Task: estimate the r²SCAN+rVV10 result for MoCl5 adsorbed on a full inhibitor layer of butanethiol (bound by BuSH → C4H9S* + H*; 0.8 per nm²) on bare amorphous HfO$_{2}$ surface (1.19 nm² cell) (remark: not checked against measurements; includes a rearrangement of the surface; one patch of a glass that a learned potential made).
Answer: E$_{ads}$ of the molecule (negative = bound) -2.77 eV